First-principles data

Co (P6<sub>3</sub>/mmc), (0001) cleavage with Ge replacing Co atoms at the fracture plane, 4.78 Ge per nm² or 1 per 4 primitive cells of the plane, neutral cell, cut between atomic planes 1.98 Å apart, with Ge in the crystal before cleaving / PBEsol / net Bader charge of germanium 0.13 e / d<sub>min</sub>(Ge-Co) 2.457 Å / local magnetic moment on Ge 0.08 Bohr magnetons / out-of-plane expansion at the sheet 0.07 Å
the gas-phase dissociation ReO2H → Re(O)H + O / CCSD(T)//ωB97X-D3(BJ) (remark: not checked against measurements; a ground state's spin is unsure) / BDE at 0 K 6.77 eV
amorphous indium gallium zinc oxide with an atomic ratio of In:Ga:Zn = 5:1:6, Zn atom (bonded to 4 O at 1.93 to 2.02 Å), defect-free, quenched sample 1 / HSE06 on r2SCAN geometries (remark: such values missed their lab check; a learned potential made the glass; the sign means little, as η is near 1) / ⁶⁷Zn NMR quadrupolar coupling parameter C_Q -15.0 MHz
a-InGaZnO<sub>4</sub> model prepared by cooling at 3 K/ps, In atom (bonded to 5 O; to 4 O without the defect; 2.61 Å from the defect) at an O vacancy holding two H (charge +2; as one H on metal and a hydroxyl; the missing O was bonded to 3 In and 1 Zn; nearest metals In at 2.1 Å, In at 2.1 Å, In at 2.6 Å, Zn at 2.7 Å and Ga at 3.2 Å) / LAK on r2SCAN geometries (remark: such values missed their lab check, which had only other elements; a learned potential made the glass) / ¹¹⁵In C_Q -352 MHz
pristine (100) surface of TiN, bis(ethylcyclopentadienyl)ruthenium adsorbed on a full inhibitor layer of methanethiol (bound by MeSH → CH3S* + ½ H2; 6.2 per nm²), 1.78 nm² cell / transition-state theory on r2SCAN+rVV10 (remark: not checked against measurements; with estimated vibrations) / activation energy of non-dissociative desorption at 250 °C (Arrhenius) 0.65 eV / lg(A/s⁻¹) for desorption of the undissociated molecule, T = 250 °C 18.2 / decadic logarithm of the molecular desorption rate constant in s⁻¹ at 150 °C 10.4 / decadic logarithm of the molecular desorption rate constant in s⁻¹ at 250 °C 11.9 / decadic logarithm of the molecular desorption rate constant in s⁻¹ at 350 °C 12.9
a regular O atom near the interface of amorphous HfO2 on amorphous In3GaZn2O8, 0.4 Å into the amorphous HfO2 from interface 1, total charge +1, reaction: O-H → H on another O, sought towards the channel's middle / HSE06 (remark: one path at one site in one model; not checked against measurements) / back-reaction barrier, E<sub>b</sub>,rev 0.37 eV
gas-phase dissociation TiCl2(NEt2) → TiCl2 + NEt2 / r2SCAN-D4//ωB97X-D3(BJ) (remark: not checked against measurements) / BDE at 0 K 3.45 eV
gas-phase reaction La(iPr-fmd)3 + H2O → La(OH)(iPr-fmd)2 + HiPr-fmd, iPr-fmd: N,N'-diisopropylformamidinato / transition-state theory on ωB97M-V//PBE0-D3(BJ) (remark: not checked against measurements; the saddle lies below the separated products; the reactants first form a complex; the barrier from the reactants' complex may be much higher) / log10 of the pseudo-first-order rate constant in s⁻¹ at 100 Pa of co-reactant and 400 °C 6.4
reaction [Ni(H<sub>2</sub>O)<sub>6</sub>]²⁺ + CH<sub>4</sub>N<sub>2</sub>O ⇌ [Ni(CH<sub>4</sub>N<sub>2</sub>O)(H<sub>2</sub>O)<sub>5</sub>]²⁺ + H<sub>2</sub>O in aqueous solution, ligand, in any protonation state: urea / ωB97M-V/SMD//B3LYP-D4 with 12 explicit outer waters (remark: this method missed its lab check; the method's mean absolute error on like measurements is 1.8 log units; a structure keeps a stray imaginary mode) / log10 of the stability constant at 25 °C 0.8 / standard-state reaction Gibbs free energy (25 °C) -4.6 kJ mol⁻¹
*MoO<sub>2</sub>F<sub>2</sub> + *Zn → *MoO<sub>2</sub>F + *ZnF on Mo(110) / RPBE//rev-vdW-DF2 (remark: the saddle is only one stage's, and another may be higher; a lower path, on which other bonds change too, may exist; the barrier may be too low, as DFT didn't follow the whole path; DFT didn't follow the whole path) / activation energy relative to the separately adsorbed reactants 0.66 eV
Sc-substituted polar orthorhombic HfO<sub>2</sub> with Sc on 12.5% of cation sites and 3.12% of the O sites vacant to compensate it, (111) film at 0% biaxial strain, one quasi-random Hf28Sc4O62 cell, single domain, axis 1 the long one and 3 along the polarization as counted from fluorite / r2SCAN+rVV10 (remark: not checked against measurements) / piezoelectric modulus e<sub>33</sub> -0.87 C m⁻² / piezoelectric modulus e<sub>31</sub> -0.83 C m⁻² / piezoelectric modulus e<sub>32</sub> -0.97 C m⁻² / piezoelectric modulus e<sub>15</sub> -0.05 C m⁻² / piezoelectric modulus e<sub>24</sub> 0.61 C m⁻²
reaction Ir(acac)(CO)* → Ir(acac)* + CO* on Si-terminated IrSi(011) (axes b < a < c), acac: acetylacetonate / optB88-vdW//rev-vdW-DF2 (remark: the same calculation in rev-vdW-DF2 missed its lab check; the barrier may be far too high, as the path may not begin at the reactant's lowest pose) / forward activation barrier from the adsorbed reactant 1.70 eV